Calculated properties

melt-quenched amorphous InGaZnO$_{4}$ (quench rate 3 K/ps), Zn atom (bonded to 5 O and 1 H; to 5 O without the defect; 1.75 Å from the defect) at an O vacancy holding two H (charge 0; as two H on metals; the missing O was bonded to 1 In, 1 Ga and 1 Zn; nearest metals Zn at 2.1 Å, In at 2.1 Å, Zn at 2.7 Å, Ga at 3.0 Å and Ga at 3.1 Å) by r2SCAN (remark: not checked against measurements; a learned potential made the glass; with the core hole its sign may differ) → initial-state Zn 1s binding-energy shift (relative to its element's mean in the defect-free film) -0.01 eV, initial-state Zn 1s binding-energy shift (relative to the same atom without the defect) -0.19 eV